{"compound": "Pb3Zn2O8", "space_group": "C2/m, no. 12", "method": "HSE06", "calculated least direct gap [eV]": 1.45}
{"compound": "(110) ordered CaSe0.25S0.75 surface", "space_group": "Pm-3m, no. 221", "method": "r²SCAN", "surface energy [J/m2]": 0.77}
{"compound": "Ca4ZnO5", "space_group": "C2/m, no. 12", "system": "carriers: both", "method": "HSE06 with spin-orbit coupling where it matters, at 300 K", "density-of-states mass of the electrons in HSE06 [mₑ]": 0.42, "density-of-states mass of the holes in HSE06 [mₑ]": 6.05}
{"compound": "spinel CdCr2O4", "method": "HSE06", "birefringence at 193 nm on HSE06's bands": 0.000, "refractive index at 193 nm on HSE06's bands": 2.52}
{"compound": "Y2Se2S", "space_group": "Immm, no. 71", "method": "r²SCAN", "volume [Å³/atom]": 27.9}
{"compound": "(11-20) RaAl2O4 surface", "space_group": "P6322, no. 182", "method": "r²SCAN", "surface energy [J/m2]": 1.55}
{"compound": "LaMgCu2", "space_group": "P63/mmc, no. 194", "method": "r²SCAN", "energy of formation [eV/atom]": -0.15}
{"compound": "defect chalcopyrite ZnGa2Te4", "space_group": "I-4, no. 82", "method": "HSE06", "calculated band gap [eV]": 1.90, "experiment": "band gap 1.35 eV (defect chalcopyrite, 298 K)"}
{"compound": "(100) Ti4N surface", "space_group": "C2/m, no. 12", "method": "r²SCAN", "surface energy [J/m2]": 2.53}
{"compound": "Ni6O7", "space_group": "P-1, no. 2", "method": "r²SCAN", "density [g/cm³]": 6.32, "energy above competing phases [meV/atom]": 49, "cohesive energy [eV/atom]": 4.78}
{"compound": "spinel ZnV2O4", "method": "r²SCAN", "shear modulus [GPa]": 72, "Young's modulus [GPa]": 191}
{"compound": "Cu2CdSnSe3S", "space_group": "Cm, no. 8", "method": "Boltzmann equation in r2SCAN+rVV10", "remark": "without scattering by electrons", "ratio of the lattice thermal conductivity in r2SCAN with dispersion forces at 300 K in the best direction to that in the worst": 1.22, "lattice thermal conductivity in r2SCAN with dispersion forces at 300 K in the worst direction [W/(m K)]": 4.23, "mean lattice thermal conductivity at 300 K by the Boltzmann equation in r2SCAN [W/(m K)]": 4.72}
{"compound": "Li2BeSiS4", "space_group": "I-4, no. 82", "method": "r2SCAN+rVV10", "shear modulus [GPa]": 28, "Young's modulus [GPa]": 72}
{"compound": "LaBiSe3", "space_group": "Cmcm, no. 63", "method": "r2SCAN+rVV10", "energy of formation [eV/atom]": -1.37}
{"compound": "spinel CdIn2S4", "method": "HSE06", "energy of formation [eV/atom]": -0.73}
{"compound": "VN", "space_group": "Fm-3m", "system": "start: r²SCAN", "method": "G0W0 from r2SCAN", "lifetime of electrons at 2 eV by G0W0 [fs]": 2.38, "inelastic mean free path of electrons at 2 eV by G0W0 [nm]": 1.3, "lifetime of holes at 2 eV by G0W0 [fs]": 2.9, "inelastic mean free path of holes at 2 eV by G0W0 [nm]": 2.2, "inelastic mean free path of electrons at 5 eV by G0W0 [nm]": 0.2}
{"compound": "BaPtZn2", "space_group": "Cmcm, no. 63", "method": "r²SCAN", "volume [Å³/atom]": 23.4}
{"compound": "DyPdZn", "space_group": "P-62m", "method": "phonons alone in r2SCAN, at 300 K", "mean free path of electrons at 300 K in r2SCAN [nm]": 3.3}
{"compound": "CuMgO2", "space_group": "Cmme, no. 67", "method": "HSE06", "remark": "without scattering by spins", "lattice thermal conductivity along a at 300 K by the Boltzmann equation in HSE06 [W/(m K)]": 17.02, "lattice thermal conductivity along b at 300 K by the Boltzmann equation in HSE06 [W/(m K)]": 18.51, "lattice thermal conductivity along c at 300 K by the Boltzmann equation in HSE06 [W/(m K)]": 16.88, "mean lattice thermal conductivity with one isotope of each element at 300 K by the Boltzmann equation in HSE06 [W/(m K)]": 17.95, "lattice thermal conductivity in its best direction at 300 K by the Boltzmann equation in HSE06 [W/(m K)]": 18.51}
{"compound": "(105) La3P2S surface", "space_group": "Immm, no. 71", "method": "r2SCAN+rVV10", "surface energy [J/m2]": 1.01}
{"compound": "Ca2CuAl2", "space_group": "Immm, no. 71", "method": "r²SCAN", "resistivity at 300 K of a square wire 8 nm wide in r2SCAN, with any correction for spin-orbit coupling [μΩ cm]": 22.8, "Drude lifetime of the electrons at 300 K in r2SCAN, with any correction for spin-orbit coupling [fs]": 15.5, "phonon-limited resistivity at 77 K by Ziman's formula in r2SCAN, with any correction for spin-orbit coupling [μΩ cm]": 2.74, "plasma energy in r2SCAN, with any correction for spin-orbit coupling [eV]": 4.03, "rise of the phonon-limited resistivity with temperature at 300 K in r2SCAN, with any correction for spin-orbit coupling [% per K]": 0.372, "ratio of the highest to the lowest resistivity by direction in r2SCAN, with any correction for spin-orbit coupling": 2.87}
{"compound": "Tm10In3Sb3", "space_group": "P-62m, no. 189", "method": "r2SCAN+rVV10, from the optical spectrum", "plasma energy of the free electrons [eV]": 1.67}
{"compound": "La2ZrO5", "space_group": "Pnma", "method": "r²SCAN", "bulk modulus [GPa]": 165}
{"compound": "DyFe4Si2", "space_group": "Pnnm, no. 58", "method": "r²SCAN", "remark": "4f moments left out", "largest atomic moment [μB]": 2.57, "magnetisation [T]": 1.07, "size of the spin polarisation at Fermi level [%]": 26, "lead of parallel spins over the best other order [meV per magnetic atom]": 6}
{"compound": "hexagonal FeInO3", "system": "start: r²SCAN", "method": "spin-polarised G0W0 from r2SCAN", "margin from the conduction edge up to the lowest empty d level by G0W0 from r2SCAN [eV]": 0.00}
{"compound": "Sc5SbTe5", "space_group": "C2/m, no. 12", "method": "r²SCAN", "calculated band gap [eV]": 0.00}
{"compound": "Ag2BeSiTe4", "space_group": "I-4, no. 82", "method": "at 0 K, r2SCAN", "largest clamped Pockels coefficient r [pm/V]": 5.88, "clamped n³r over the permittivity along the field in the best direction [pm/V]": 14.78, "largest clamped n³r [pm/V]": 158.3}
{"compound": "(110) Cs2HgAsI6 surface", "space_group": "Fm-3m, no. 225", "method": "r2SCAN+rVV10", "work function [eV]": 4.87}
{"compound": "Cu2Ga2Se3S", "space_group": "C2, no. 5", "system": "gap: HSE06, wavelength: 589, thickness: 500", "method": "r2SCAN+rVV10 with independent particles and HSE06's gap", "spread of the onset of absorption between polarisations [eV]": 0.16, "absorption coefficient at 589 nm [per μm]": 4.58, "limiting solar efficiency of a film 500 nm thick [%]": 27.3, "electronic permittivity by independent particles": 7.75}
{"compound": "Li2Ca2Ge5O13", "space_group": "P-1", "method": "r²SCAN", "volume [Å³/atom]": 13.3}
{"compound": "Ag2ZnGeTe4", "space_group": "I-4, no. 82", "method": "r2SCAN's bands fitted to HSE06's (with spin-orbit coupling)", "band gap of the bands used, in HSE06 with spin-orbit coupling [eV]": 0.68}
{"compound": "LaNiSb", "space_group": "P63/mmc, no. 194", "method": "r²SCAN", "energy of formation [eV/atom]": -0.97}